DFT results

Task: estimate the PBEsol result for Sc<sub>4</sub>Sb<sub>3</sub>Se in Pm-3m.
Answer: ΔE<sub>f</sub> -1.1 eV per atom

Task: estimate the PET-OMat-S (machine-learned potential) result for CaLa<sub>2</sub>Ir in R-3m.
Answer: ΔE<sub>f</sub> -0.4 eV per atom